Computed values

| Compound | Symmetry | Case | Functional | Néel temperature TN from a fit to the energies of magnetic orderings [K] | experiment |
|---|---|---|---|---|---|
| Ag2FeGaTe4 | P-4m2 | transition: Néel | r2SCAN+rVV10 fit to orders, Monte Carlo | 434 | - |
| NaMnBi | P4/nmm | transition: Néel | r2SCAN+rVV10 fit to orders, Monte Carlo | 361 | Néel temperature 375 K (PbFCl type) |